Computed values

When the reaction Ru(dmbd)(CO)3 → Ru(CO)3* + dmbd* (Ru(dmbd)(CO)3 = tricarbonyl(2,3-dimethylbutadiene)ruthenium) at a full inhibitor layer of acetic acid (bound by AcOH → C2H3O2* + ½ H2; 5.6 per nm²) on bare TiN(100) (1.78 nm² cell, gas at 10 Pa) is calculated with transition-state theory on rev-vdW-DF2//r2SCAN+rVV10 (remark: not checked against measurements; from a constrained structure, not a true saddle; its electronic state is in doubt; the final products' energy is unknown; with estimated vibrations), the base-10 logarithm of the per-site net rate in s⁻¹ at 150 °C, assuming no competing reactions is -53.2, the base-10 logarithm of the per-site net rate in s⁻¹ at 250 °C, assuming no competing reactions is -43.7 and the base-10 logarithm of the per-site net rate in s⁻¹ at 350 °C, assuming no competing reactions is -37.2. We ran dielectric-dependent range-separated hybrid r2SCAN on a vacancy of Se beside a vacancy of Se across the layer in free-standing monolayer 1T-ZrSe2 (remark: a further charge may be stable) and found that its most positive stable charge state is 2 e and its most negative stable charge state is 0.00 e. We ran r2SCAN on the point defect P_O in α-aluminum oxide (μ_tot(q = +1) = 0 μB, μ_tot(q = 0) = 1 μB) (remark: a lower electronic state was found; from an extrapolated curve; such barriers missed their lab check, and real ones can be far lower) and found that its classical electron-capture energy barrier from the crossing of the configuration-coordinate curves, initial charge +1 is 0.27 eV. We ran r2SCAN on the point defect Ru_Hf in m-hafnia (μ_tot(q = -1) = 1 μB, μ_tot(q = -2) = 0 μB) (remark: the host also self-traps holes; such barriers missed their lab check, and real ones can be far lower) and found that its Marcus barrier for hole capture in charge state -2 is 1.86 eV. When CCCHO adsorbed on Mo(110) is calculated with optB88-vdW//rev-vdW-DF2 (remark: the same calculation in rev-vdW-DF2 missed its lab check), the energy of formation from CH4(g), H2O(g) and H2(g) is 2.26 eV. When silicon replacing aluminum at the prismatic stacking fault on the (11-20) plane in AlN (aluminum nitride) [P6_3mc] (displacement vector 1/2[1-101], charge state +1) is calculated with PBEsol on r2SCAN geometries (remark: not checked against measurements), the ΔE_seg (site adjacent to the fault plane, nearest position, negative = segregation favored) is 0.085 eV and the E_seg at the most stable site near the fault, negative for binding is -0.166 eV. When Na on Li's site in ferroelectric LiNbO3 [R3c] is calculated with r2SCAN (remark: this charge state isn't settled), the m_loc(Na), q = +3, PAW-sphere projection is 0.00 μ_B. When polar Pca2₁ ZrO2 containing Sb on 6.25% of cation sites together with compensating O-site vacancies on 1.56% of O sites (σ = 0, Zr30Sb2O63 SQS (one configuration), lowest path found for P reversal of 32 f.u., no constraint on the path) is calculated with r2SCAN+rVV10, the average volume per cation in the transition-state structure is 34.28 Å3 and the calculated energy band gap (at the transition state) is 2.86 eV. We ran B3LYP-D4/C-PCM with no outer waters on aqueous-phase [Cu(C3H3O4)(H2O)2] (distorted T-shaped, singlet, ligand bound by 1 carboxyl O, protonated at carboxyl O; ligand, in any protonation state: malonate) and found that its O-H bond distance (most positive H) is 0.971 Å, its ZPE is 299.9 kJ mol⁻¹ and its number of atoms coordinated to Cu is 3. When a C atom (bonded to 3 H and C) of intact adsorbed EtSH on clean (110)-oriented NiAl surface (areal coverage of 1.08 per square nanometer) is calculated with r2SCAN ΔSCF on r2SCAN+rVV10 geometries (remark: not checked against measurements), the initial-state part of the C 1s shift (relative to C bonded to 3 H and C in gaseous EtSH, after adding the adsorbate-free surface's work function) is 1.26 eV. When the gas-phase reaction ScCl3(NCMe) → ScCl3 + MeCN (NCMe: acetonitrile) is calculated with PBE0-D3(BJ), the R(Sc-N_LG) in the reactant, LG = leaving group is 2.229 Å, the total Mayer-Wiberg bond order to the leaving ligand is 0.37, the relaxed force constant of the bond that breaks is 106 N/m, the Bader charge of the leaving ligand in the reactant is 0.07 e and the electronic dissociation energy to unrelaxed fragments is 144 kJ mol⁻¹. We ran optB88-vdW//rev-vdW-DF2 on the Pt(111) surface reaction cyclo[CH2CH2CHCHCH]* → HCp* + H* (HCp = cyclopentadiene) (remark: the same calculation in rev-vdW-DF2 missed its lab check) and found that its transition-state energy relative to the adsorbed reactant is 0.81 eV. When the point defect N_C in diamond (carbon) (q = -1, n_def = 1 × 10²⁰ cm⁻³, no scattering by free carriers) is calculated with r2SCAN + T-matrix and Boltzmann transport (remark: this method missed its lab check on dopants that give free carriers), the κ_L reduction at 300 K is 61 % and the additional thermal resistivity at 300 K is 0.65 m K/kW. When chlorine substituting for oxygen in amorphous indium gallium zinc oxide (In:Ga:Zn = 5:1:6) (on O site, pre-defect bond distances to Ga/In/In = 1.82/2.13/2.19 Å) is calculated with DD-PBE0 (remark: a learned potential made the glass; not checked against measurements; one site in one model), the energy of the oxygen vacancy filling reaction with half a molecule of Cl2 (defect charge 0 unfilled and +1 filled, Fermi level at the conduction band minimum, negative if favoured) is -1.80 eV and the energy of the oxygen vacancy filling reaction with half a molecule of Cl2 (defect charge +2 unfilled and +1 filled, Fermi level at the conduction band minimum, negative if favoured) is -1.46 eV. When the point defect Mg_Zr in monoclinic zirconium dioxide (charge -1, spin 1/2, about C1 symmetry, nucleus: O with 3 Zr at 2.03 to 2.18 Å, 2.87 Å from the atom with the most spin) is calculated with DD-PBE0 on HSE06 geometries (remark: this charge is never the stable one), the ¹⁷O A_iso is -4.99 MHz, the ¹⁷O axial hyperfine parameter b with A∥ = a + 2b is -5.90 MHz, the ¹⁷O nuclear quadrupole coupling e²Qq/h is -0.99 MHz and the Voronoi spin population of the atom is 0.033 electrons. When gaseous Ti(SH)⁺ (triplet, cation of: (sulfanyl)titanium) is calculated with ωB97X-D3(BJ), the d(Ti–S) is 2.252 Å.